Calculated properties

crystal; symmetry; functional; formation energy [eV/atom]
N3Nb2Re2; P6_3/mmc; PBE; -0.6
PSiV; P4/nmm; LDA; -0.6
K3SeS2; P31m; r²SCAN+rVV10; -1.1
La2O2Sb; I4/mmm; r2SCAN; -3.0
GdGaAl; Imm2; r2SCAN; -0.6
CaLuRh3Si; R-3m; r2SCAN; -0.9
Li7Nd2Te6; R3m; r2SCAN; -1.3
C3Ta3V; R3m; r²SCAN+rVV10; -0.7